Calculated properties

PBE run on double perovskite OsLiBa2O6, +1.5% biaxial strain in the (111) plane finished: magnetic moment per atom = 0.06 μB/atom
LDA run on tetragonal Mn3S2Se (No. 119), -2.4% biaxial strain in the (001) plane (remark: not the ground state) finished: magnetic moment per atom = 2.48 μB/atom
LAK run on cubic vanadium nickel nitride (VNi3N) (No. 221) finished: magnetic moment per atom = 0.50 μB/atom
PBE+U run on monoclinic strontium copper vanadium fluoride (SrCuVF7) (No. 5) finished: magnetic moment per atom = 0.10 μB/atom
PBE+U run on orthorhombic gadolinium platinum silicide (GdPt2Si) (No. 62) finished: magnetic moment per atom = 1.80 μB/atom
PBE run on trigonal intermetallic Ti7Pt15Ni6 (No. 164) finished: magnetic moment per atom = 0.00 μB/atom
PBEsol run on orthorhombic intermetallic Mn2Fe3 (No. 69), +2.4% uniaxial strain along [010], other dimensions held finished: magnetic moment per atom = 1.63 μB/atom
vdW-DF-cx run on trigonal Sn2VTaS6TeSe (No. 156), +0.8% biaxial strain in the (0001) plane finished: magnetic moment per atom = 0.10 μB/atom
LDA run on Na5NiSN2 (P4/mmm) finished: magnetic moment per atom = 0.11 μB/atom
r2SCAN run on triclinic cadmium nickel oxide (CdNi3O4) (No. 1) finished: magnetic moment per atom = 0.06 μB/atom
LDA run on tetragonal strontium iron zirconium oxide (SrFe2ZrO6) (No. 123) finished: magnetic moment per atom = 0.32 μB/atom
PBEsol run on orthorhombic vanadium niobium tantalum oxide (VNb2TaO8) (No. 35) finished: magnetic moment per atom = 0.26 μB/atom